Computed values

Compound, Symmetry, Case, Theory, Remark, Result
InGa5Te3Se3, -, "neutral selenium-on-tellurium antisite defect (site 1 of 3) in a sheet, 36-atom cell", r²SCAN, -, vertical distance between the top and bottom atoms 5.524 angstrom; average outward breathing displacement of the defect's nearest neighbours -0.037 angstrom; max. displacement of host atoms 0.079 angstrom
Mg3CdHg4Se8, C2, -, r²SCAN, doubtful: it includes the strain energy of another functional's geometry, enthalpy of formation -0.71 eV atom⁻¹
AlB2PAs2, Imm2, -, r²SCAN, -, lattice constant a 3.519 angstrom; lattice constant b 10.56 angstrom; length of lattice vector c 5.098 angstrom
Y3N2, R-3m, -, GGA-PBEsol, -, average volume per atom 18.0 A^3/atom
Cu2B2S2TeSe, C2, -, HSE, -, average volume per atom 16.6 A^3/atom
BaPb4Te2S3, Imm2, -, PET-OMat-S (machine-learned potential), -, maximum zone-centre phonon frequency ω_max of the modelled cell 204.2 cm⁻¹
BaRhIrSn2(100) slab, P4/nmm, 4.6 Å film, HSE, -, DOS within ~0.2 eV of EF 0.470 states/eV per atom
double perovskite MgLa2GeO6, -, "niobium-on-germanium substitution, 1 in 4", DFT-LDA, -, total magnetic moment per cell 0.999 Bohr magnetons; largest local magnetic moment (spin contribution) 0.573 Bohr magnetons
Zr2TiNb2N5(110) slab, I4mm, 6.6 Å film, HSE, -, calculated bandgap energy 0.00 eV
Ca2Zn4Ga3Si, P-4m2, "neutral Ca vacancy, 30-atom cell", r²SCAN, -, average outward breathing displacement of the defect's nearest neighbours -0.013 angstrom; max. displacement of host atoms 0.072 angstrom
Co3Ga2Al2(0001) slab, R-3m, 12.8 Å film, PBEsol+DMFT, -, largest long-lived d-shell local moment in the paramagnetic state 0.190 Bohr magnetons; largest instantaneous d-shell magnetic moment 1.348 Bohr magnetons; quasi-particle mass in units of the bare band mass 1.324
CaIn2Ga2(100) slab, I4/mmm, 9.1 Å film, PET-OMat-S (machine-learned potential), -, specific surface energy 0.44 J m-2
Cs4RbCuSb2, R-3m, -, r²SCAN, -, "calculated direct gap Eg,dir 1.388 eV"
Zr3O2, R-3c, -, MACE-MPA-0 (machine-learned potential), -, C44 88.48 GPa; VRH Poisson's ratio 0.314; vL (polycrystal) 6.557 km s⁻¹; transverse acoustic velocity vT in polycrystalline form 3.414 km s⁻¹; Debye temperature from elastic constants 461.9 K
Pd7Au2, C2/m, -, r²SCAN, -, ρ 13.57 g cm⁻³; average nearest-neighbor distance 2.765 angstrom; lattice constant a 11.86 angstrom; lattice constant b 3.955 angstrom; length of lattice vector c 6.260 angstrom; conventional unit cell angle β 108.4 degrees
CsRbPdSe2, Imm2, "(010) surface, 19.0 Å film", HSE, -, calculated bandgap energy 1.24 eV
Sc5SbTe5, P-1, "neutral Te-on-Sc antisite (site 2 of 3), 33-atom cell", DFT-LDA, -, DOS within ~0.4 eV of EF 0.332 states/eV per atom
Ta2AuAl(100) slab, I4/mmm, 3.9 Å film, GGA-PBEsol, -, vacuum work function 4.23 eV
CoNi2Zn, P4/mmm, -, PET-OMat-S (machine-learned potential), -, average volume per atom 11.4 A^3/atom
In2Ga2P3As, Cm, -, HISS, -, "calculated direct gap Eg,dir 1.603 eV"
Mg2Zn3S4Se, Cm, -, OFR2, -, me* 0.20 m_e
Nb5Al3, I4/mcm, -, GGA-PBEsol, -, enthalpy of formation -0.25 eV atom⁻¹
Ge9C, Imm2, "(100) surface, 7.7 Å film", r²SCAN+D3(BJ), doubtful: it includes the strain energy of another functional's geometry, specific surface energy 1.15 J m-2
Hg2ZnTe3, I-4m2, -, HSE, -, calculated widest DOS gap near the Fermi level EF 0.515 eV; calculated E_LUMO − E_HOMO 0.515 eV
In2Ga2SnO8, P-1, "aluminum-on-indium substitution, 1 in 4", evGW0@r²SCAN, -, calculated widest DOS gap near the Fermi level EF 3.623 eV; calculated E_LUMO − E_HOMO 3.623 eV
scandium tantalate (ScTaO4), P2/m, -, DFT-LDA, doubtful, me* 1.45 m_e
Zr4Rh4SbAs3, P-43m, -, HSE, -, calculated bandgap energy 1.65 eV
Ga5Al3P3As5, P3m1, "silicon-on-gallium substitution (site 1 of 5), 1 in 15", DFT-LDA, doubtful, total magnetic moment per cell 0.000 Bohr magnetons; largest local magnetic moment (spin contribution) 0.000 Bohr magnetons
Hf2TiGeO8, P2/m, "neutral titanium-on-hafnium antisite defect, 24-atom cell", HSE, -, calculated widest DOS gap near the Fermi level EF 3.702 eV; calculated E_LUMO − E_HOMO 3.702 eV
AuAgSn4, C2/m, "arsenic-on-tin substitution, 1 in 16", DFT-LDA, doubtful: it includes the strain energy of another functional's geometry, substitution energy E_sub 0.52 eV
HfRuPtSi2, I-4m2, "(100) surface, 5.9 Å film", HISS+SOC, -, calculated bandgap energy 0.00 eV
HfCrSi(100) slab, Pnma, 13.3 Å film, GGA-PBEsol, -, DOS within ~0.2 eV of EF 0.618 states/eV per atom; spin polarisation in the vicinity of the Fermi level 8.91 %; largest local magnetic moment (spin contribution) 2.680 Bohr magnetons